Calculated properties

Iron substituting for gallium complexed with an interstitial hydrogen atom in wurtzite gallium nitride (charge 0, spin 2, about Cs symmetry, nucleus: Ga with 4 N at 1.92 to 1.96 Å, 3.4 Å from the atom with the most spin) was studied in r2SCAN on HSE06 geometries (remark: the isotropic part lacks core polarization; in a test radical the isotropic part was over 25% off the all-electron value), where its isotropic ⁶⁹Ga hyperfine coupling a equals 13.4 MHz and its axial ⁶⁹Ga hyperfine coupling b (A∥ = a + 2b) equals 1.26 MHz.